First-principles data

HSE06 + spin-orbit coupling predicts that conduction electrons in LuGaO3 (P63/mmc, no. 194) has a Seebeck coefficient at 600 K and a carrier concentration of 1e+18 cm⁻³ of -445 uV/K, a Seebeck coefficient at 600 K and a carrier concentration of 1e+19 cm⁻³ of -252 uV/K and a Seebeck coefficient at 600 K and a carrier concentration of 1e+20 cm⁻³ of -96 uV/K.
r2SCAN predicts that LaAu3Sc4O12 (Im-3, no. 204) has a highest longitudinal-optic (LO) polar mode frequency of 651 1/cm.